First-principles data

When Al₂SSe₂ (I4₁md, No. 109) (4 GPa) is calculated with TM, the harmonic mean of the directional hole effective masses is 0.436 m0.

We ran r2SCAN meta-GGA on Sr₂ZrSnO₆ (Fm-3m, No. 225) (remark: doubtful) and found that its harmonic mean of the directional hole effective masses is 1.233 m0.

When CdGaPSe (R3m) is calculated with rSCAN, the harmonic mean of the directional hole effective masses is 0.216 m0.

When Li₂BeSiTe₄ (P1, No. 1) ((001)-plane biaxial strain: +4.5%, cell clamped out of plane) is calculated with HSE06 hybrid DFT (remark: doubtful), the harmonic mean of the directional hole effective masses is 0.668 m0.

We ran TASK on C₇H₅N₃S₆ (P-1, No. 2) and found that its harmonic mean of the directional hole effective masses is 1.695 m0.

We ran rev-vdW-DF2 on PF₃ (phosphorus trifluoride) (Ama2, No. 40) (4 GPa) (remark: doubtful) and found that its harmonic mean of the directional hole effective masses is 5.803 m0.

We ran r2SCAN meta-GGA on CsLi₂Br₃ (P-4m2, No. 115) (remark: doubtful) and found that its harmonic mean of the directional hole effective masses is 1.798 m0.

We ran mBEEF on HgAl₄As₄Se (R3m, No. 160) and found that its harmonic mean of the directional hole effective masses is 0.364 m0.

When magnesium metasilicate post-perovskite (Cmcm, No. 63) (uniaxially strained by +2.4% along [100], zero transverse strain) is calculated with AK13 (remark: doubtful), the harmonic mean of the directional hole effective masses is 1.805 m0.

We ran r2SCAN meta-GGA on Nb2SbO7F (Cmmm) and found that its harmonic mean of the directional hole effective masses is 2.205 m0.

We ran r2SCAN meta-GGA on Hg2Zn5Se7 (I-4m2) and found that its harmonic mean of the directional hole effective masses is 0.241 m0.

When Pb₄AtI₇ (Cm, No. 8) is calculated with optB86b-vdW, the harmonic mean of the directional hole effective masses is 0.883 m0.

We ran DFT (PBEsol) on Li₂BaSiO₄ (lithium barium orthosilicate) (I-42m, No. 121) ((100) plane strained biaxially by +1%) (remark: doubtful) and found that its harmonic mean of the directional hole effective masses is 1.204 m0.

When YTaN₂O (Fmmm, No. 69) is calculated with DFT (PBEsol), the harmonic mean of the directional hole effective masses is 0.308 m0.

We ran r2SCAN meta-GGA on Cu₄CdHgCl₈ (Amm2, No. 38) and found that its harmonic mean of the directional hole effective masses is 1.108 m0.

We ran HSE06 hybrid DFT on LaLuO₃ (lanthanum lutetium oxide) (P2/c, No. 13) (remark: doubtful) and found that its harmonic mean of the directional hole effective masses is 1.163 m0.

When Y3O4At (P4/mmm) is calculated with r2SCAN meta-GGA, the harmonic mean of the directional hole effective masses is 1.173 m0 and the median optical transition energy E_med is 7.535 eV.

When KLi₂LaBr₆ (R3, No. 146) is calculated with HSE06 hybrid DFT (remark: doubtful), the harmonic mean of the directional hole effective masses is 3.017 m0.

When 1T-hafnium diselenide (P-3m1, No. 164) (+1.5% strain applied along the [1-100] axis) is calculated with rev-vdW-DF2, the harmonic mean of the directional hole effective masses is 0.308 m0, the total energy per atom referenced to zero strain is 1.844 meV per atom and the uniaxial stress (+ tensile, − compressive) is 1.631 GPa.

When InGaS₃ (R3m, No. 160) is calculated with HSE06+D3 (remark: doubtful), the harmonic mean of the directional hole effective masses is 0.891 m0.

We ran DFT (PBEsol) on In₅GaAlP₇ (R3m, No. 160) and found that its harmonic mean of the directional hole effective masses is 0.178 m0.

When high-temperature hexagonal barium aluminate ((0001)-plane biaxial strain: +2.4%, cell clamped out of plane) is calculated with r2SCAN meta-GGA (remark: doubtful), the harmonic mean of the directional hole effective masses is 2.804 m0.

We ran DFT (PBEsol) on Au₂SiSe₃ (Cmc2₁, No. 36) and found that its harmonic mean of the directional hole effective masses is 0.718 m0 and its median optical transition energy E_med is 4.224 eV.

When β-zinc pyrovanadate (C2/m, No. 12) is calculated with r2SCAN meta-GGA (remark: doubtful), the harmonic mean of the directional hole effective masses is 2.397 m0.

We ran r2SCAN meta-GGA on MgCd₆ZnS₈ (P-42m, No. 111) (1 GPa) and found that its harmonic mean of the directional hole effective masses is 0.431 m0.

We ran r2SCAN meta-GGA on K2PdCu2Cl8 (C2/m) (remark: doubtful) and found that its harmonic mean of the directional hole effective masses is 1.798 m0.

We ran PBEsol+SOC on MgSe₂ (Pa-3, No. 205) (in the MgTe₂ lattice) and found that its harmonic mean of the directional hole effective masses is 0.950 m0.

When CuHSe (Ama2, No. 40) is calculated with DFT (PBEsol) (remark: doubtful: the gap is so narrow that the bands may be inverted), the harmonic mean of the directional hole effective masses is 0.133 m0.

We ran mBEEF on Be4ZnS5 (I-4m2) and found that its harmonic mean of the directional hole effective masses is 0.581 m0.

When SrZnO2 (R-3m) is calculated with r2SCAN meta-GGA, the harmonic mean of the directional hole effective masses is 1.381 m0.

When C₄H₈N₃O₄As (P1, No. 1) is calculated with N12 (remark: doubtful), the harmonic mean of the directional hole effective masses is 5.672 m0.

When Ga₂B₃N₅ (Cm, No. 8) is calculated with r2SCAN meta-GGA (remark: doubtful), the harmonic mean of the directional hole effective masses is 0.632 m0.